First-principles data

At the DFT-LDA level, Ba$_{3}$HfZr$_{2}$As$_{6}$ [C2/m, no. 12] (in the Ba$_{3}$HfZr$_{2}$P$_{6}$ lattice) shows a N(E) within ~0.4 eV of E$_{F}$ of 0.231 states/eV per atom.
At the GGA-PBEsol level, Ti$_{6}$Fe$_{5}$Al [Immm, no. 71] (pressurized to 12 GPa) shows a N(E) within ~0.4 eV of E$_{F}$ of 0.781 states/eV per atom.
According to OFR2, Zr$_{3}$NbMg$_{2}$C$_{2}$ [P-3m1, no. 164] (ordered P3m1 structure with 0% unlike-atom pairs) has a N(E) within ~0.4 eV of E$_{F}$ of 0.691 states/eV per atom.
At the DFT-LDA level, CrCo$_{3}$Sb$_{4}$ [P-3m1, no. 164] (parallel spins) shows a N(E) within ~0.4 eV of E$_{F}$ of 0.712 states/eV per atom, a DOS spin polarization near E$_{F}$ of 3.06 % and a highest spin moment of any atom of 2.539 μB.
According to rev-vdW-DF2, Sn$_{2}$Re$_{2}$Se$_{5}$Te$_{3}$ [P3m1, no. 156] (pressurized to 2 GPa) (remark: doubtful: the average over energy may be far from the value at the Fermi level itself, and can even change the other way) has a N(E) within ~0.4 eV of E$_{F}$ of 0.607 states/eV per atom.
According to GGA-PBEsol, MnRu$_{2}$Li [R-3m, no. 166] (pressurized to 6 GPa) has a N(E) within ~0.4 eV of E$_{F}$ of 1.000 states/eV per atom and a highest spin moment of any atom of 1.304 μB.
At the HSE level, NbW$_{3}$Se$_{5}$Te$_{3}$ [P3m1, no. 156] (-3% [0001] uniaxial strain) shows a N(E) within ~0.4 eV of E$_{F}$ of 0.190 states/eV per atom.
At the MS1 level, W$_{2}$Mo$_{2}$P$_{5}$As$_{3}$ [Cm, no. 8] (pressurized to 1.5 GPa) shows a N(E) within ~0.4 eV of E$_{F}$ of 0.196 states/eV per atom.
According to WC, L12 Ni$_{3}$Ge [Pm-3m, no. 221] (pressurized to 9 GPa) has a N(E) within ~0.4 eV of E$_{F}$ of 0.641 states/eV per atom.
According to r2SCAN+rVV10, La$_{4}$Ni$_{6}$Au$_{2}$SiGe$_{7}$ [I-42m, no. 121] ((001) biaxial strain, ε$_{∥}$ = +2%, ε$_{⊥}$ = 0) has a N(E) within ~0.4 eV of E$_{F}$ of 0.547 states/eV per atom, a total energy per atom referenced to zero strain of 10.82 meV per atom and a mean in-plane normal stress in the tension-positive convention of 4.778 GPa.
According to LAK, TiWPd$_{2}$Si$_{2}$ [P2$_{1}$/m, no. 11] (in the TiWNi$_{2}$Si$_{2}$ lattice) has a N(E) within ~0.4 eV of E$_{F}$ of 0.487 states/eV per atom.
According to HISS, Sc$_{3}$Ag$_{3}$VS$_{8}$ [R-3m, no. 166] (in the Sc$_{3}$Ag$_{3}$VSe$_{8}$ lattice) has a N(E) within ~0.4 eV of E$_{F}$ of 0.304 states/eV per atom, a DOS spin polarization near E$_{F}$ of 48.77 % and a highest spin moment of any atom of 1.968 μB.
At the WC level, WCu$_{3}$ [I4/mmm, no. 139] shows a N(E) within ~0.4 eV of E$_{F}$ of 0.608 states/eV per atom.
According to r2SCAN-L, NbRu$_{4}$Al$_{3}$ [P4/mmm, no. 123] has a N(E) within ~0.4 eV of E$_{F}$ of 0.561 states/eV per atom.
According to r2SCAN+rVV10, HfTi$_{4}$Se$_{10}$ [P-3m1, no. 164] has a N(E) within ~0.4 eV of E$_{F}$ of 0.276 states/eV per atom.
According to r²SCAN, Fe$_{3}$N$_{2}$ [I4/mmm, no. 139] (AFM stacking of FM (100) layers) has a N(E) within ~0.4 eV of E$_{F}$ of 0.885 states/eV per atom, a highest spin moment of any atom of 3.150 μB and an E − E$_{FM}$ (reference started ferromagnetic) of 28.73 meV per Fe atom.
At the rVV10+SOC level, Fe$_{3}$SnTe$_{2}$ [P6$_{3}$/mmc, no. 194] shows a N(E) within ~0.4 eV of E$_{F}$ of 0.784 states/eV per atom, a highest spin moment of any atom of 2.559 μB and a largest absolute orbital contribution to an atom's magnetic moment of 0.089 μB.
According to r2SCAN+rVV10, WNb$_{3}$S$_{7}$Te [Pm, no. 6] ((001) biaxial strain, ε$_{∥}$ = +2.4%, ε$_{⊥}$ = 0) has a N(E) within ~0.4 eV of E$_{F}$ of 0.535 states/eV per atom, a total energy per atom referenced to zero strain of 16.52 meV per atom and a mean in-plane normal stress in the tension-positive convention of 5.379 GPa.
According to r²SCAN, Co$_{2}$PdSe$_{4}$ [P-1, no. 2] (P-1-ordered) has a N(E) within ~0.4 eV of E$_{F}$ of 0.592 states/eV per atom and a ΔE vs. C2/m order of 53.00 meV per atom.
At the DFT-LDA level, TaNb2Mo8 [C2/m] shows a N(E) within ~0.4 eV of E$_{F}$ of 0.536 states/eV per atom.
At the r²SCAN level, Mn$_{3}$B [Pnma, no. 62] shows a N(E) within ~0.4 eV of E$_{F}$ of 0.541 states/eV per atom, a DOS spin polarization near E$_{F}$ of -27.02 % and a highest spin moment of any atom of 3.367 μB.
According to SCAN+rVV10, Al$_{3}$B$_{5}$N$_{5}$P$_{3}$ [P3m1, no. 156] has a N(E) within ~0.4 eV of E$_{F}$ of 0.283 states/eV per atom.
At the HSE level, Sn5ZnSe3Te3 [P3m1] (on the lattice of Cd5ZnSe3Te3) shows a N(E) within ~0.4 eV of E$_{F}$ of 0.231 states/eV per atom.
According to rev-vdW-DF2, ScTaZn4 [P63mc] has a N(E) within ~0.4 eV of E$_{F}$ of 0.972 states/eV per atom.